1. Sr2Y3Te6 in C2/m: r²SCAN+rVV10 reflectance contrast between polarisations at 633 nm 1 points, ⟨ε2^inter⟩ (λ = 800–2500 nm) 0.7, ⟨σ_abs⟩/V over the 700–1350 nm band for a small sphere in H₂O 2.74 μm² per μm³, ⟨σ_abs⟩/V over the 400–700 nm band for a small sphere in H₂O 5.4 μm² per μm³
2. Bi₁₂YO₂₀ in I23, cubic: r²SCAN reflectance contrast between polarisations at 633 nm 0 points, ⟨ε2^inter⟩ (λ = 800–2500 nm) 0.9, ⟨σ_abs⟩/V over the 700–1350 nm band for a small sphere in H₂O 1.5 μm² per μm³, ⟨σ_abs⟩/V over the 400–700 nm band for a small sphere in H₂O 0.9 μm² per μm³